Calculated properties

CuHgTe2 in I-42d
functional: HSE06+D3
theoretical band gap: 0.00 eV

LaAsTe in Pnma
functional: r2SCANh
theoretical band gap: 0.55 eV

LiMgGaF6 in P42nm
functional: HSE06 hybrid DFT
theoretical band gap: 8.82 eV

Ta₁₈Al₆C₁₂O in P-62m, spin-paired calculation
functional: r2SCAN meta-GGA
theoretical band gap: 0.00 eV

B1 strontium oxide
functional: G0W0 with spin-orbit coupling
theoretical band gap: 5.60 eV
lab value: band gap 6.0 eV

CaBe2N2 in P-3m1
functional: HSE06 hybrid DFT
theoretical band gap: 3.08 eV

neodymium disilicate in Fd-3m
functional: HSE06 hybrid DFT
remark: 4f levels left out
theoretical band gap: 6.15 eV

Zr₂TcCo intermetallic in Fm-3m
functional: r2SCAN meta-GGA
theoretical band gap: 0.00 eV

Y₂Ir₂Al intermetallic in Immm
functional: DFT-LDA
theoretical band gap: 0.00 eV

Zn₂GaPN₄ in I-4
functional: HSEsol
theoretical band gap: 4.00 eV

AlHf₄N₃ (aluminum hafnium nitride) in P6₃/mmc
functional: HSE06 hybrid DFT
theoretical band gap: 0.00 eV

Ba3Ag2S4 in C2/m
functional: r2SCAN meta-GGA
theoretical band gap: 2.09 eV

YScSe2 in R-3m
functional: r2SCAN+rVV10
theoretical band gap: 0.00 eV

SrGe26Te27 in Fm-3m
functional: HSEsol
theoretical band gap: 0.58 eV

LaAlTeO6 in P312
functional: HSE06 hybrid DFT
theoretical band gap: 5.47 eV

Ti₆PtSb (titanium platinum antimonide) in Pm-3
functional: r2SCAN meta-GGA
theoretical band gap: 0.00 eV

TbCu₃Te₃ (terbium copper telluride) in Pnnm
functional: an optimally tuned hybrid
remark: 4f levels left out
theoretical band gap: 1.05 eV

MgIn₂Se₂S₂ in R-3m, start: r²SCAN
functional: GW (G₀W₀@r2SCAN)
theoretical band gap: 2.57 eV

SrCuP (strontium copper phosphide) in P6₃/mmc
functional: HSE06 hybrid DFT
theoretical band gap: 0.56 eV

AgVP₂Se₆ in P1
functional: HSE06 hybrid DFT
theoretical band gap: 1.53 eV

α-quartz silica in P3₂21
functional: DD-RSH-CAM
theoretical band gap: 10.86 eV
lab value: band gap 9.0 eV (quartz, approximate)

Pb₃Ti₂O₇ (lead titanium oxide) in Cmc2₁
functional: r2SCAN+rVV10
theoretical band gap: 2.64 eV

Mg₃ZnO₄ (magnesium zinc oxide) in Pm-3m
functional: DD-r2SCANH with spin-orbit coupling
theoretical band gap: 5.86 eV

Ba₂CuO₂Cl in R-3m
functional: DD-r2SCANH with spin-orbit coupling
theoretical band gap: 5.10 eV